MoGaBa2O6 (I4/mmm, No. 139) | r2SCAN+U | electrons per atom (filled shells, Mo 4d): 3.6 | band centre from the valence band top (filled shells, Mo 4d): -4.83 eV | electrons per atom (filled shells, O 2p): 5.1 | band centre from the valence band top (filled shells, O 2p): -3.46 eV
AlMg2SbO6 (R3, No. 146) | r²SCAN | electrons per atom (filled shells, O 2p): 5.2 | band centre from the valence band top (filled shells, O 2p): -1.99 eV
GaCoSc2 (Fm-3m, No. 225) | r²SCAN | electrons per atom (filled shells, Ga 4p): 2.9 | band centre from the Fermi level (filled shells, Ga 4p): -2.27 eV
Sc2GaB2 (Cmmm) | r²SCAN | electrons per atom (filled shells, B 2p): 2.6 | band centre from the Fermi level (filled shells, B 2p): -3.60 eV